r2SCAN run on NiSi in #62, one added atom of ruthenium, having taken the site of one Ni, which it pushed off finished: Bader charge on Ru = -1.18 e, Ru magnetic moment = 0 μB, V_rel = 18.1 Å3, d_min(Ru-Si) = 2.31 Å, d_min(Ru-Ni) = 2.66 Å
r2SCAN on r2SCAN+rVV10 geometries run on (2×2)-O_hcp/Ru(0001) at θ_O = 0.25, surface Ru atom (bonded to H, O and 9 Ru; 1.1 Å below the adsorbate-free surface's top heavy atom; one of 2 alike) beside reacted dicobalt hexacarbonyl tert-butylacetylene (split into C12H9Co2O6 (on O and Ru) and H (on Ru)), coverage 0.57 per nm² (remark: other products may be lower) finished: ground-state q_Bader(Ru) = 0.26 e, Bader atomic charge q(Ru) in the core-hole final state, hole charge counted = -0.06 e, CLS_max − CLS_min for Ru 3d5/2 over like atoms (initial state) = 0.08 eV
r2SCAN on r2SCAN+rVV10 geometries run on uncovered (100) face of copper, Ru atom (bonded to H and 6 C, and to 4 Cu of the surface) of intact adsorbed Ru(EtCp)2, coverage 0.99 per nm² (remark: partly dissociated, with a bond stretched by over 18%) finished: ground-state q_Bader(Ru) = 0.26 e, Bader atomic charge q(Ru) in the core-hole final state, hole charge counted = -0.04 e, change in adsorbate Bader electron population from the ground state to the core-hole state (overestimates electron transfer) = 1.12
r2SCAN on r2SCAN+rVV10 geometries run on adsorbate-free (111) surface of CoSi2 with Si/Co/Si as its top three atomic layers, Ru atom (in O3Ru; bonded to 3 O, and to Si and 2 Co of the surface) of reacted RuO4 (split into O3Ru (on Co and Si) and O (on Co and Si)), coverage 0.91 per nm² (remark: other products may be lower) finished: ground-state q_Bader(Ru) = 0.38 e, Bader atomic charge q(Ru) in the core-hole final state, hole charge counted = 0.13 e, change in adsorbate Bader electron population from the ground state to the core-hole state (overestimates electron transfer) = 1.11
r2SCAN run on HfC in #225, vacancy-mediated migration of ruthenium, on C's site, paired with a vacancy of C finished: Q_B(Ru, TS) from Bader charge analysis = -1.03 e, m_Ru at the TS = 0 μB, relaxation volume ΔV_rel at the transition state = 20.9 Å3, nearest ruthenium-carbon distance at the transition state = 2.00 Å, nearest ruthenium-hafnium distance at the transition state = 2.44 Å